Simulation summary

compound	space group	system	functional	remark	result
double perovskite Ba2MgWO6	Fm-3m, no. 225	temperature: 300, mass of: Mg, mass: 65.4	Boltzmann equation in the hybrid HSE06, with Mg's mass set to 65.4	-	average lattice thermal conductivity at 300 K from the Boltzmann transport equation (HSE06, mass of one element changed) 5.88 W m-1 K-1; lattice thermal conductivity along the most conductive direction at 300 K from the Boltzmann transport equation (HSE06, atomic mass of one element changed) 5.88 W m-1 K-1; lowest directional κL at 300 K from the HSE06 phonon Boltzmann transport equation with one element's mass modified 5.88 W m-1 K-1; ratio of maximum to minimum directional lattice thermal conductivity at 300 K from the Boltzmann transport equation with HSE06 and a modified atomic mass for one element 1.00; average isotopically pure lattice thermal conductivity at 300 K (BTE, HSE06, atomic mass of one element changed) 5.94 W m-1 K-1; HSE06-BTE average phonon linewidth normalized by frequency at 300 K with mass substitution on one element 1.52 %
Mo2O3	R-3c, no. 167	temperature: 300, mass of: Mo, mass: 27.0	Boltzmann equation in the hybrid HSE06, with Mo's mass set to 27	without scattering by electrons	average lattice thermal conductivity at 300 K from the Boltzmann transport equation (HSE06, mass of one element changed) 61.01 W m-1 K-1; lattice thermal conductivity along the most conductive direction at 300 K from the Boltzmann transport equation (HSE06, atomic mass of one element changed) 77.45 W m-1 K-1; lowest directional κL at 300 K from the HSE06 phonon Boltzmann transport equation with one element's mass modified 52.79 W m-1 K-1; ratio of maximum to minimum directional lattice thermal conductivity at 300 K from the Boltzmann transport equation with HSE06 and a modified atomic mass for one element 1.47; average isotopically pure lattice thermal conductivity at 300 K (BTE, HSE06, atomic mass of one element changed) 64.91 W m-1 K-1; κL along a at 300 K (HSE06 BTE, one element's mass changed) 52.79 W m-1 K-1
K2NaInSb2	Cmce, no. 64	temperature: 300, mass of: K, mass: 133.0	Boltzmann equation in the hybrid HSE06, with K's mass set to 133	-	average lattice thermal conductivity at 300 K from the Boltzmann transport equation (HSE06, mass of one element changed) 0.94 W m-1 K-1; lattice thermal conductivity along the most conductive direction at 300 K from the Boltzmann transport equation (HSE06, atomic mass of one element changed) 1.15 W m-1 K-1; lowest directional κL at 300 K from the HSE06 phonon Boltzmann transport equation with one element's mass modified 0.57 W m-1 K-1; ratio of maximum to minimum directional lattice thermal conductivity at 300 K from the Boltzmann transport equation with HSE06 and a modified atomic mass for one element 2.01; average isotopically pure lattice thermal conductivity at 300 K (BTE, HSE06, atomic mass of one element changed) 0.94 W m-1 K-1; HSE06-BTE average phonon linewidth normalized by frequency at 300 K with mass substitution on one element 2.19 %
ordered Mg0.75Zn0.25S	Pmn2_1, no. 31	temperature: 300, mass of: Zn, mass: 24.3	Boltzmann equation in the hybrid HSE06, with Zn's mass set to 24.3	-	average lattice thermal conductivity at 300 K from the Boltzmann transport equation (HSE06, mass of one element changed) 27.26 W m-1 K-1; lattice thermal conductivity along the most conductive direction at 300 K from the Boltzmann transport equation (HSE06, atomic mass of one element changed) 27.94 W m-1 K-1; lowest directional κL at 300 K from the HSE06 phonon Boltzmann transport equation with one element's mass modified 26.84 W m-1 K-1; ratio of maximum to minimum directional lattice thermal conductivity at 300 K from the Boltzmann transport equation with HSE06 and a modified atomic mass for one element 1.04; average isotopically pure lattice thermal conductivity at 300 K (BTE, HSE06, atomic mass of one element changed) 28.71 W m-1 K-1; HSE06-BTE average phonon linewidth normalized by frequency at 300 K with mass substitution on one element 0.68 %
LiSrAs	Pnma, no. 62	temperature: 300, mass of: Sr, mass: 40.1	Boltzmann equation in the hybrid HSE06, with Sr's mass set to 40.1	-	average lattice thermal conductivity at 300 K from the Boltzmann transport equation (HSE06, mass of one element changed) 3.17 W m-1 K-1; lattice thermal conductivity along the most conductive direction at 300 K from the Boltzmann transport equation (HSE06, atomic mass of one element changed) 4.16 W m-1 K-1; lowest directional κL at 300 K from the HSE06 phonon Boltzmann transport equation with one element's mass modified 2.46 W m-1 K-1; ratio of maximum to minimum directional lattice thermal conductivity at 300 K from the Boltzmann transport equation with HSE06 and a modified atomic mass for one element 1.69; average isotopically pure lattice thermal conductivity at 300 K (BTE, HSE06, atomic mass of one element changed) 3.18 W m-1 K-1; HSE06-BTE average phonon linewidth normalized by frequency at 300 K with mass substitution on one element 2.20 %
CuNbO3F	P-1, no. 2	temperature: 300, mass of: Nb, mass: 184.0	Boltzmann equation in the hybrid HSE06, with Nb's mass set to 184	without scattering by spins	average lattice thermal conductivity at 300 K from the Boltzmann transport equation (HSE06, mass of one element changed) 5.04 W m-1 K-1; lattice thermal conductivity along the most conductive direction at 300 K from the Boltzmann transport equation (HSE06, atomic mass of one element changed) 6.44 W m-1 K-1; lowest directional κL at 300 K from the HSE06 phonon Boltzmann transport equation with one element's mass modified 2.25 W m-1 K-1; ratio of maximum to minimum directional lattice thermal conductivity at 300 K from the Boltzmann transport equation with HSE06 and a modified atomic mass for one element 2.86; average isotopically pure lattice thermal conductivity at 300 K (BTE, HSE06, atomic mass of one element changed) 5.05 W m-1 K-1; κL along a at 300 K (HSE06 BTE, one element's mass changed) 4.44 W m-1 K-1
Ag2O3	Fdd2, no. 43	temperature: 300, mass of: O, mass: 108.0	Boltzmann equation in the hybrid HSE06, with O's mass set to 108	-	average lattice thermal conductivity at 300 K from the Boltzmann transport equation (HSE06, mass of one element changed) 9.74 W m-1 K-1; lattice thermal conductivity along the most conductive direction at 300 K from the Boltzmann transport equation (HSE06, atomic mass of one element changed) 11.82 W m-1 K-1; lowest directional κL at 300 K from the HSE06 phonon Boltzmann transport equation with one element's mass modified 6.14 W m-1 K-1; ratio of maximum to minimum directional lattice thermal conductivity at 300 K from the Boltzmann transport equation with HSE06 and a modified atomic mass for one element 1.92; average isotopically pure lattice thermal conductivity at 300 K (BTE, HSE06, atomic mass of one element changed) 9.77 W m-1 K-1; HSE06-BTE average phonon linewidth normalized by frequency at 300 K with mass substitution on one element 0.64 %
BeGeAs2	I-42d	temperature: 300, mass of: Be, mass: 65.4	Boltzmann equation in the hybrid HSE06, with Be's mass set to 65.4	-	average lattice thermal conductivity at 300 K from the Boltzmann transport equation (HSE06, mass of one element changed) 40.74 W m-1 K-1; lattice thermal conductivity along the most conductive direction at 300 K from the Boltzmann transport equation (HSE06, atomic mass of one element changed) 41.05 W m-1 K-1; lowest directional κL at 300 K from the HSE06 phonon Boltzmann transport equation with one element's mass modified 40.13 W m-1 K-1; ratio of maximum to minimum directional lattice thermal conductivity at 300 K from the Boltzmann transport equation with HSE06 and a modified atomic mass for one element 1.02; average isotopically pure lattice thermal conductivity at 300 K (BTE, HSE06, atomic mass of one element changed) 41.85 W m-1 K-1; HSE06-BTE average phonon linewidth normalized by frequency at 300 K with mass substitution on one element 0.34 %
Y2GaSe	Cmcm	temperature: 300, grain: 20, mass of: Se, mass: 200.6	Boltzmann equation in the hybrid HSE06, with Se's mass set to 200.6	without scattering by electrons; metallic, and in good metals electrons carry most of the heat; the lattice part leaves out scattering by electrons, so may be too high	average lattice thermal conductivity at 300 K from the Boltzmann transport equation (HSE06, mass of one element changed) 9.28 W m-1 K-1; lattice thermal conductivity along the most conductive direction at 300 K from the Boltzmann transport equation (HSE06, atomic mass of one element changed) 12.26 W m-1 K-1; lowest directional κL at 300 K from the HSE06 phonon Boltzmann transport equation with one element's mass modified 4.44 W m-1 K-1; ratio of maximum to minimum directional lattice thermal conductivity at 300 K from the Boltzmann transport equation with HSE06 and a modified atomic mass for one element 2.76; average isotopically pure lattice thermal conductivity at 300 K (BTE, HSE06, atomic mass of one element changed) 9.67 W m-1 K-1; κL along a at 300 K (HSE06 BTE, one element's mass changed) 11.14 W m-1 K-1
Dy2Sn2O7	Fd-3m, no. 227	temperature: 300, grain: 20, mass of: Dy, mass: 120.0	Boltzmann equation in the hybrid HSE06, with Dy's mass set to 120	-	average lattice thermal conductivity at 300 K from the Boltzmann transport equation (HSE06, mass of one element changed) 3.10 W m-1 K-1; lattice thermal conductivity along the most conductive direction at 300 K from the Boltzmann transport equation (HSE06, atomic mass of one element changed) 3.10 W m-1 K-1; lowest directional κL at 300 K from the HSE06 phonon Boltzmann transport equation with one element's mass modified 3.10 W m-1 K-1; ratio of maximum to minimum directional lattice thermal conductivity at 300 K from the Boltzmann transport equation with HSE06 and a modified atomic mass for one element 1.00; average isotopically pure lattice thermal conductivity at 300 K (BTE, HSE06, atomic mass of one element changed) 3.10 W m-1 K-1; HSE06-BTE average phonon linewidth normalized by frequency at 300 K with mass substitution on one element 4.70 %
Ba2LuSbO6	Fm-3m, no. 225	temperature: 300, mass of: Ba, mass: 275.0	Boltzmann equation in the hybrid HSE06, with Ba's mass set to 275	-	average lattice thermal conductivity at 300 K from the Boltzmann transport equation (HSE06, mass of one element changed) 4.01 W m-1 K-1; lattice thermal conductivity along the most conductive direction at 300 K from the Boltzmann transport equation (HSE06, atomic mass of one element changed) 4.01 W m-1 K-1; lowest directional κL at 300 K from the HSE06 phonon Boltzmann transport equation with one element's mass modified 4.01 W m-1 K-1; ratio of maximum to minimum directional lattice thermal conductivity at 300 K from the Boltzmann transport equation with HSE06 and a modified atomic mass for one element 1.00; average isotopically pure lattice thermal conductivity at 300 K (BTE, HSE06, atomic mass of one element changed) 4.02 W m-1 K-1; HSE06-BTE average phonon linewidth normalized by frequency at 300 K with mass substitution on one element 2.45 %
SrPtO3	Cmcm	temperature: 300, mass of: Sr, mass: 40.1	Boltzmann equation in the hybrid HSE06, with Sr's mass set to 40.1	-	average lattice thermal conductivity at 300 K from the Boltzmann transport equation (HSE06, mass of one element changed) 31.08 W m-1 K-1; lattice thermal conductivity along the most conductive direction at 300 K from the Boltzmann transport equation (HSE06, atomic mass of one element changed) 56.92 W m-1 K-1; lowest directional κL at 300 K from the HSE06 phonon Boltzmann transport equation with one element's mass modified 12.65 W m-1 K-1; ratio of maximum to minimum directional lattice thermal conductivity at 300 K from the Boltzmann transport equation with HSE06 and a modified atomic mass for one element 4.50; average isotopically pure lattice thermal conductivity at 300 K (BTE, HSE06, atomic mass of one element changed) 31.37 W m-1 K-1; HSE06-BTE average phonon linewidth normalized by frequency at 300 K with mass substitution on one element 0.65 %